Calculated properties

When neutral Zn on the Ag site (11-fold site) in ZnAg5Mg (P4/mmm, tetragonal) (28-atom cell) is calculated with mBEEF, the DOS within ~0.4 eV of EF is 0.293 states/eV per atom.

When a Ta dopant on a Zr site (site 2 of 3) in ZrHfC2 (P3m1, trigonal) (1 in 9) is calculated with HSE06, the DOS within ~0.4 eV of EF is 0.108 states/eV per atom.